DFT results

crystal & symmetry & case & functional & remark & result \\
\hline
Pb3S2Br2 & C2/m & - & sX-LDA & - & calculated bandgap 1.72 eV \\
(010)-oriented Ca$_3$Ag$_2$Ge$_4$ surface & #12 & t$_{film}$ = 6.5 Å & DFT-HSE06 & - & N(E) within ~0.2 eV of E$_F$ 0.374 states/eV per atom \\
(100)-oriented NbVB surface & #139 & t$_{film}$ = 6.6 Å & DFT-HSE06 & - & work function φ 3.71 eV \\
ordered In$_{0.5}$Al$_{0.5}$Se & #140 & - & MACE-MPA-0 (machine-learned potential) & - & volume per atom 27.9 Å^3/atom \\
Ti2PSb & P63/mmc & Ge substituting for Sb, 1 in 8 & PBEsol+SOC & - & N(E) within ~0.4 eV of E$_F$ 0.522 states/eV per atom \\
Nb3SBr7 & P3m1 & sheet, 2 layers & optB88-vdW & doubtful & E$_{vac}$ − E$_{CBM}$ 6.03 eV \\
La$_2$BiO$_2$ & #139 & Ti on the La site, 1/10 substitution & DFT-HSE06 & - & N(E) within ~0.4 eV of E$_F$ 0.174 states/eV per atom \\
La4SnAsS2 & P2/m & neutral La vacancy (next to 1 As, 3 S and 2 Sn), 32-atom cell, from the pure elements & vdW-DF3-opt1 & doubtful: it includes the strain energy of another functional's geometry & formation energy E$_f$ 3.98 eV \\